DFT (r2SCAN) run on low-density amorphous InGaZnO4 (5.53 g/cm³), Zn atom (bonded to 4 O at 1.89 to 2.03 Å), undefected host, quenched structure no. 1 (remark: such values missed their lab check; a learned potential made the glass) finished: ⁶⁷Zn quadrupolar coupling constant C_Q = 21.2 MHz, asymmetry parameter of the nuclear quadrupole interaction = 0.57